Simulation summary

The reaction O-[C6H12BO2]* + Hf(NMe2)4 → O-Hf(NMe2)3* + [C6H12BO2]NMe2 (Hf(NMe2)4 = tetrakis(dimethylamido)hafnium) at a full inhibitor layer of pinacolborane (bound by HBpin + H* → BC6H12O2* + H2; 3.3 per nm²), less one molecule per cell, on amorphous HfO₂ film surface with an areal OH density of 6.7/nm² (1.19 nm² cell) was studied in rev-vdW-DF2//r2SCAN+rVV10 (remark: not checked against measurements; one patch of a glass that a learned potential made), where its energy change of reaction from isolated reactants to adsorbed products equals 0.53 eV and its ΔE, separated reactants → separated products equals 0.09 eV.

The reaction Hf(OiPr)4 → C12H27HfO4* + H* (by C-H scission; Hf(OiPr)4 = tetraisopropoxohafnium) at a full inhibitor layer of butanethiol (bound by BuSH → C4H9S* + ½ H2; 6.1 per nm²) on W(110) (clean surface) (1.48 nm² cell, gas at 10 Pa) was studied in transition-state theory on r2SCAN+rVV10 (remark: not checked against measurements; from a constrained structure, not a true saddle; the inhibitors move aside, over an unknown barrier; with estimated vibrations), where its activation energy for reaction out of the adsorbed state from the Arrhenius equation at 250 °C equals 4.20 eV, its log₁₀ of the Arrhenius prefactor for the surface reaction starting from the adsorbed state, in s⁻¹, at 250 °C equals 9.6, its log10[k(250 °C)/s⁻¹] for the adsorbed precursor state reacting equals -30.8 and its base-10 logarithm of the reactive sticking coefficient, 250 °C equals -44.8.